DFT results

SrPbH4 [P4/nmm]
functional: r2SCAN+D3(BJ)
orientationally averaged effective hole mass (harmonic average): 0.282 m_e

Na2 Nb1 O6 Ta1 [R3], -1% biaxial strain in the (0001) plane
functional: AM05
remark: doubtful
orientationally averaged effective hole mass (harmonic average): 4.351 m_e

Ga1 In1 S6 Sc2 [Cm], -1% biaxial strain in the (001) plane
functional: r2SCAN+rVV10
orientationally averaged effective hole mass (harmonic average): 0.691 m_e

Hf2Zr3O10 [R-3m], at 4 GPa
functional: GGA-PBEsol
orientationally averaged effective hole mass (harmonic average): 0.703 m_e

Al4As3P [P-43m]
functional: GGA-PBE
orientationally averaged effective hole mass (harmonic average): 0.251 m_e
Hill shear modulus: 41.65 GPa
E_VRH: 104.5 GPa
elastic stiffness coefficient c11: 109.2 GPa
elastic stiffness coefficient c12: 51.69 GPa

Ca2 O6 Sn1 Zr1 [P4/mmm]
functional: revPBE
orientationally averaged effective hole mass (harmonic average): 1.504 m_e

InAl2Sb3 [P1]
functional: r2SCAN+D3(BJ)-ATM
orientationally averaged effective hole mass (harmonic average): 0.160 m_e

pyrite-type RuS2 [Pa-3], at 9 GPa
functional: GGA-PBEsol
orientationally averaged effective hole mass (harmonic average): 0.863 m_e

HfSe2, sheet
functional: revPBE
orientationally averaged effective hole mass (harmonic average): 0.161 m_e

Ga1 La2 O6 Sc1 [Fm-3m]
functional: GGA-PBEsol
remark: doubtful
orientationally averaged effective hole mass (harmonic average): 0.948 m_e

S6 Se1 Zn7 [Imm2], -0.5% biaxial strain in the (001) plane
functional: mBJ
orientationally averaged effective hole mass (harmonic average): 0.604 m_e

Ge3 O8 Si1 [C2], +0.8% biaxial strain in the (010) plane
functional: GGA-PBE
orientationally averaged effective hole mass (harmonic average): 2.983 m_e
total energy per atom referenced to zero strain: 0.098 meV atom⁻¹
mean in-plane normal stress in the tension-positive convention: 0.371 GPa

C5 Si4 Ti1 [P3m1]
functional: GFN1-xTB (tight binding)
orientationally averaged effective hole mass (harmonic average): 1.238 m_e
Hill shear modulus: 98.18 GPa
E_VRH: 251.7 GPa
elastic stiffness coefficient c11: 368.3 GPa
elastic stiffness coefficient c12: 128.9 GPa

rhombohedral Ba2BiTaO6, +2% uniaxial strain along [0001], other dimensions held
functional: optB88-vdW
orientationally averaged effective hole mass (harmonic average): 0.443 m_e
total energy per atom referenced to zero strain: 3.608 meV atom⁻¹
uniaxial stress (tension positive): 3.440 GPa

O4 Sc1 Ta1 [Pnc2]
functional: GGA-PBE
orientationally averaged effective hole mass (harmonic average): 2.574 m_e

Ge1 I4 Sn1, two-dimensional structure, -1.5% biaxial strain in its plane
functional: GGA-PBE
remark: doubtful
orientationally averaged effective hole mass (harmonic average): 1.282 m_e